r2SCAN predicts that the prismatic stacking fault (PSF) on the (11-20) plane of Ge (P6₃/mmc) (R = 1/2[1-101]) (remark: not checked against measurements) has a planar fault energy of 504 mJ/m².

PBEsol on r²SCAN geometries predicts that the I_2 stacking fault on (0001) in Ti (P6₃/mmc) (2% biaxial compressive strain in the plane) (remark: not checked against measurements) has a planar fault energy of 312 mJ/m².

r2SCAN predicts that the three-layer twin on (111) in BP (F-43m) (both interfaces combined) (remark: not checked against measurements) has a planar fault energy of 39.2 mJ/m² and an unrelaxed fault energy of 53.6 mJ/m².

HSE06 on r²SCAN geometries gives the coherent twin boundary with (111) as the twin plane in ZnTe (F-43m) (rotation twin, p = 10×10²⁰ cm⁻³) (remark: not checked against measurements; the cell has little or no gap) a planar fault energy of 8.6 mJ/m².

LDA on r²SCAN geometries predicts that the IDB* configuration of the (10-10) inversion domain boundary in InN (P6₃mc) (biaxially stretched by 2% in the plane) (remark: not checked against measurements) has a planar fault energy of 173 mJ/m².

PBEsol on r²SCAN geometries gives the IDB* configuration of the (10-10) inversion domain boundary in CdSe (P6₃mc) (after in-plane rigid-body translation from the ideal configuration) (remark: not checked against measurements) a planar fault energy of 93.2 mJ/m².

LDA on r²SCAN geometries gives the (110) antiphase boundary in IrAl (Pm-3m) (1/2[1-11] shift plus lateral slip off the ideal position, compressed 3% perpendicular to the plane, including work done against that constant load) (remark: the same calculation in r2SCAN missed its lab check) a planar fault energy of 778 mJ/m².

r2SCAN gives the intrinsic stacking fault on (111) in ZnSe (F-43m) (under 2% tensile biaxial strain in the plane) (remark: not checked against measurements) a planar fault energy of 23.8 mJ/m².

LDA on r²SCAN geometries predicts that the intrinsic stacking fault on (111) in BAs (F-43m) (under 3% compressive strain along the plane's normal, counting the work against that constant stress) (remark: not checked against measurements) has a planar fault energy of 87.4 mJ/m².

LDA on r²SCAN geometries gives the (110) antiphase boundary in GaP (F-43m) (after in-plane rigid-body translation from the ideal configuration) (remark: not checked against measurements) a planar fault energy of 500 mJ/m².

PBEsol on r²SCAN geometries predicts that the coherent twin boundary with (111) as the twin plane in InSb (F-43m) (twinned by rotation, not reflection, both in-plane axes shortened by 2%) (remark: not checked against measurements) has a planar fault energy of 13.6 mJ/m².

HSE06 on r²SCAN geometries gives the (111) ISF in CdTe (F-43m) (supercell of reduced length) (remark: the same calculation in r2SCAN missed its lab check on alloys) a planar fault energy of 9.0 mJ/m².

PBEsol on r²SCAN geometries gives the stacking fault (3,2) on (0001) in SiC (P63mc) (4H polytype, Zhdanov numbers counted towards the Si face) (remark: not checked against measurements) a planar fault energy of 2.6 mJ/m².

HSE06 on r²SCAN geometries gives the I_2 stacking fault on (0001) in BN (P6₃mc) a planar fault energy of -237 mJ/m².

r2SCAN gives the intrinsic stacking fault on (111) in Rh (Fm-3m) (under 2% tensile biaxial strain in the plane) (remark: not checked against measurements) a planar fault energy of 207 mJ/m².

PBEsol on r²SCAN geometries gives the growth-type intrinsic stacking fault (I1) on (0001) in Zr (P6₃/mmc) (biaxially stretched by 2% in the plane) (remark: not checked against measurements) a planar fault energy of 160 mJ/m².